compound, symmetry, case, method, remark, result
a-Si₃N₄ with an areal density of 4.3 per nm² for NH₂ and 4.3 per nm² for NH, -, "reaction [C5H9O2]* + HfCp(NMe2)3 → NMe2* + [C5H9O2]Hf(C5H5)(NMe2)2 (HfCp(NMe2)3 = (cyclopentadienyl)tris(dimethylamido)hafnium) at a full inhibitor layer of pivalic acid (bound by tBuCOOH + NH2* → C5H9O2* + NH3; 3.4 per nm²), less one molecule per cell,, 1.16 nm² cell, gas at 10 Pa", transition-state theory on rev-vdW-DF2//r2SCAN+rVV10, "not checked against measurements; from a constrained structure, not a true saddle; its edge-sharing tetrahedra may be unusually reactive; one patch of a glass that a learned potential made; the slab has a lower form; with estimated vibrations", "log10 k_fwd (k_fwd in s⁻¹, adsorbed reactant) at 250 °C -33.1"
CuCp adsorbed on Al-terminated θ-CuAl2(001), -, -, RPBE//rev-vdW-DF2, the same calculation in rev-vdW-DF2 missed its lab check, "E_form (ref. Cu(s), CH₄(g), H₂(g)) 6.23 eV"
dissociation of gas-phase NI₂ on electron capture into neutral I and a loose fragment complex of overall formula NI⁻, -, -, B2GP-PLYP-D3(BJ)//ωB97X-D3(BJ), not checked against measurements, thermodynamic threshold (T = 0 K) -0.20 eV
clean Mo(110) surface versus an a-HfO₂ surface with 6.7 OH groups per nm², -, "initial uptake of MoCl5 after the inhibitor pyridine (100 Pa; a full layer wherever it stays), precursor at 10 Pa", transition-state theory on rev-vdW-DF2//r2SCAN+rVV10 (no better than guessing on published processes), "this method missed its lab check on sticking probabilities; first steps on ideal surfaces, not a film's selectivity; one patch of a glass that a learned potential made; the limits are for a further step that takes 1 s or no time; this approach missed its lab check on selectivity; uptake on HfO2 may be too high; uptake on Mo(110) may be too high", lower bound on the base-10 logarithm of the uptake rate on Mo(110) relative to HfO₂ at 400 °C -6.6; lower bound on the base-10 logarithm of the uptake rate on Mo(110) relative to HfO₂ at 550 °C -8.6; upper limit of log10 of the uptake rate on Mo(110) over that on HfO₂ at 400 °C 0.0; upper limit of log10 of the uptake rate on Mo(110) over that on HfO₂ at 550 °C 0.0
interstitial H at the coincidence interface of B20 CoSi(001) with Ta-terminated WC-type TaN(0001), -, "most stable interstitial site, one solute atom per 1.54 nm², matched at 8:21 surface cells, rotated by 0°, TaN strained by -0.5% and -1.5%", r2SCAN, "not checked against measurements; an idealized interface, with no sites tried inside the TaN; the host has moments that may be an artifact; the interface was relaxed in a higher electronic state", solute segregation energy from a bulk interstitial position in CoSi (negative for binding) -0.92 eV
wurtzite GaN with Gd on 16.7% of the cation sites, -, "(0001) film at -3% biaxial strain, one quasi-random Ga40Gd8N48 cell", r2SCAN+rVV10, -, "unit-cell volume per cation site 23.77 Å³; lattice parameter ratio c/a 1.689; average internal parameter u 0.3711; σ_in-plane, mean (+ tensile, − compressive) -10.7 GPa"
elementary step Al(CH₃)₂* + Ti(CH₃)Cl₃* → Al(CH₃)₂Cl* + Ti(CH₃)Cl₂* on the Al-terminated (110) surface of γ-TiAl, -, -, r2SCAN+rVV10//rev-vdW-DF2, "the same calculation in rev-vdW-DF2 missed its lab check; the energy of spin polarization is rev-vdW-DF2's; only an estimate, as no saddle converged; the slab's lower magnetic state isn't used", "E_TS − E_IS, with the reactants adsorbed separately as the initial state 0.40 eV"
4H-SiC, P63mc, "interstitial Ti, net spin 1 μB at charge +3 and 2 μB at charge +2", HISS, such values missed their lab check, emission FWHM at 0 K for electron capture in charge state +3 0.43 eV
amorphous In-Ga-Zn-O (In:Ga:Zn = 3:1:1), -, "O atom (neighbours In at 2.06 Å (which has 6 O), In at 2.15 Å (5 O), In at 2.19 Å (5 O)), defect-free, quenched sample 2", r2SCAN ΔSCF, not checked against measurements; a learned potential made the glass, O 1s core-level shift (CLS) from the mean O binding energy in the pristine film -0.56 eV
the reaction AlCpCl* → AlCl* + (Cp)* on Al-terminated Al3Ti(110), -, -, rev-vdW-DF2, -, r(Al···C) of the scissile bond in the transition structure 2.69 Å; magnitude of the TS imaginary frequency with the slab atoms held fixed 20 1/cm; net QTAIM charge on the adsorbate in the transition state -0.85 e; ΔE_ZPE‡ for the forward reaction -0.03 eV
gaseous SnMe(NMe2)3⁻, -, "doublet, anion of: tris(dimethylamido)(methyl)tin", ωB97X-D3(BJ), -, minimum Hirshfeld spin population on a single dimethylamido ligand 0.02; highest Hirshfeld spin population of any NMe2 group 0.26
the gas-phase dissociative ionization e⁻ + SiHFCl → SiFCl⁺ + H + 2 e⁻, -, -, PBE0-D3(BJ)//ωB97X-D3(BJ), not checked against measurements, thermodynamic threshold (T = 0 K) 11.91 eV